DFT results

HSE06 with spin–orbit coupling gives valence-band holes in Sr3TiO5 [#140] a Seebeck coefficient at 900 K (doping 1e+18 per cm³) of 856 μV/K, a Seebeck coefficient at 900 K (doping 1e+19 per cm³) of 657 μV/K, a Seebeck coefficient at 900 K (doping 1e+20 per cm³) of 459 μV/K and a Seebeck coefficient at 900 K (doping 1e+21 per cm³) of 260 μV/K.

r2SCAN predicts that β-Lu2Si2O7 has an electron Frohlich coupling of 2.06, an electron polaron binding of 150 meV, an electron polaron mass of 0.72 m_e, a hole Frohlich coupling of 5.84 and a mean longitudinal polar phonon of 71 meV.